Calculated properties

* zirconium at the coincidence-lattice interface of copper (111) with the (0001) face of β-phase Si3N4, one solute per 0.50 nm² of interface, lattice-matched at 9:1 surface cells with a 0° twist, mismatch strain of -0.3% and -0.3% taken up by Si3N4: DFT (r2SCAN) (remark: not checked against measurements; an idealized interface, with no sites tried inside the Si3N4; the conductor would break within itself first; the fracture surfaces are metastable) free-surface segregation energy from a substitutional site in bulk Cu (negative if bound) (solute on the Cu fracture surface) -0.53 eV